First-principles data

When NH2 on Mo(110) at an initial Cp coverage of 2.3 nm⁻² (slab cell with a surface area of 1.75 nm²) is calculated with optB88-vdW//rev-vdW-DF2 (remark: the same calculation in rev-vdW-DF2 missed its lab check on clean surfaces; the clean surface's cell may differ in width), the coverage-induced change in adsorption energy from the clean surface (positive if weaker) is 0.12 eV.
When RuCl2(CO) on N-precovered Ru(0001) (5.9 N/nm²) (slab cell with a surface area of 1.02 nm²) is calculated with rev-vdW-DF2 (remark: this method missed its lab check on clean surfaces; the layer rearranges into a higher form than its reference, and a lower one may exist; an adsorbed state may be short-lived), the coverage-induced change in adsorption energy from the clean surface (positive if weaker) is 1.06 eV.
We ran RPBE//rev-vdW-DF2 on CH2 adsorbed on CH-precovered Ir(111) with 7.8 CH per nm² (slab cell with a surface area of 1.03 nm²) (remark: the same calculation in rev-vdW-DF2 missed its lab check on clean surfaces; an adsorbed state may be short-lived) and found that its coverage-induced change in adsorption energy from the clean surface (positive if weaker) is 0.37 eV.
When Rh(C2H4)2(acac) adsorbed on Rh(211) precovered with 11.2 B per nm² (1.78 nm² cell, acac: acetylacetonate) is calculated with rev-vdW-DF2 (remark: this method missed its lab check on clean surfaces; it binds differently on the clean surface), the coverage-induced change in adsorption energy from the clean surface (positive if weaker) is 0.02 eV.